- isolated slab with 6 metal-atom layers built from bulk P21/c ZrO$_2$ in the (001) orientation, 4 H$_2$O(ads) per side per cell, cell area 27 Å²: LDA on r2SCAN+rVV10 geometries (remark: the same calculation in r2SCAN+rVV10 missed its lab check) surface energy σ (mean of both faces, relative to the crystal and free H2O at 0 K) -1.7 J m-2, reaction energy per H$_2$O taken up by the bare film (negative if exothermic) -1.489 eV
- isolated slab with 8 metal-atom layers built from bulk P21/c Hf$_{0.5}$Zr$_{0.5}$O$_2$ in the (110) orientation, alternating Hf/Zr layers, coverage of 5 H$_2$O per 38 Å² surface cell on each side: r2SCAN on r2SCAN+rVV10 geometries (remark: the same calculation in r2SCAN+rVV10 missed its lab check) surface energy σ (mean of both faces, relative to the crystal and free H2O at 0 K) -0.9 J m-2, reaction energy per H$_2$O taken up by the bare film (negative if exothermic) -1.159 eV
- free-standing (110) slab of polar orthorhombic (Pca21) HfO$_2$ with 8 cation layers, polar c axis, -1.5% in-plane biaxial strain, unpassivated: PBEsol on r2SCAN+rVV10 geometries (remark: not checked against measurements) surface energy σ (mean of both faces, relative to the equally strained crystal) 1.8 J m-2, energy above the unstrained bulk P21/c phase 569.0 meV per cation, energy of the equally strained parent crystal relative to the unstrained bulk monoclinic (P21/c) phase 82.0 meV per cation, absolute vacuum-level difference between the two surfaces 0.01 eV